[GGA-PBEsol] cesium bismuth telluride (CsBi4Te6) (C2/m): effective mass of electrons = 0.15 m₀
[GGA-PBEsol] Cu2 Hg1 S4 Ti1 (I-42m), uniaxially strained by +1.5% along [100]: effective mass of electrons = 0.65 m₀
[r²SCAN] scandium(III) selenide (Sc2Se3) (Fddd), uniaxially strained by +1.5% along [001] (remark: doubtful): effective mass of electrons = 0.45 m₀
[r2SCAN+D3(BJ)] C4H6AuF6N2P (Pa-3), uniaxially strained by +2% along [110] (remark: doubtful: the cells may differ in a second way, such as a distortion that only some of them made, so their differences needn't come from the stated change): effective mass of electrons = 2.91 m₀
[rVV10] C4H9N5 (C2/c), -1% (001) biaxial strain: effective mass of electrons = 3.94 m₀
[r²SCAN] As1 Cs1 Na2 (R-3m): effective mass of electrons = 0.13 m₀
[TM] Sc3InO6 (R3): effective mass of electrons = 0.54 m₀
[mTASK] CsZnP (P-6m2), -0.8% uniaxial strain along [1-100]: effective mass of electrons = 0.38 m₀